Simulation summary

At the r2SCAN+rVV10 level, LaYS₃ (space group Pnma, orthorhombic) shows a vib. free energy (50 K) of 33 meV/atom, a vib. free energy (100 K) of 29 meV/atom, a vib. free energy (200 K) of 10 meV/atom, a vib. free energy (298 K) of -19 meV/atom, a vib. free energy (600 K) of -151 meV/atom and a vib. free energy (1000 K) of -386 meV/atom. According to r²SCAN, K₂Pt(NO₂)₄Br₂ (space group P2₁/c, monoclinic) has a vib. free energy (50 K) of 82 meV/atom, a vib. free energy (100 K) of 79 meV/atom, a vib. free energy (200 K) of 63 meV/atom, a vib. free energy (298 K) of 40 meV/atom, a vib. free energy (600 K) of -65 meV/atom and a vib. free energy (1000 K) of -255 meV/atom. At the r²SCAN level, Hf₂TiNi₂Rh₂As₄ (space group Pm, monoclinic) shows a vib. free energy (50 K) of 31 meV/atom, a vib. free energy (100 K) of 27 meV/atom, a vib. free energy (200 K) of 9 meV/atom, a vib. free energy (298 K) of -20 meV/atom, a vib. free energy (600 K) of -153 meV/atom and a vib. free energy (1000 K) of -388 meV/atom. At the r²SCAN level, Al₂(SeO₃)₃ (space group P6₃/m, hexagonal) shows a vib. free energy (50 K) of 78 meV/atom, a vib. free energy (100 K) of 77 meV/atom, a vib. free energy (200 K) of 69 meV/atom, a vib. free energy (298 K) of 54 meV/atom, a vib. free energy (600 K) of -24 meV/atom and a vib. free energy (1000 K) of -182 meV/atom.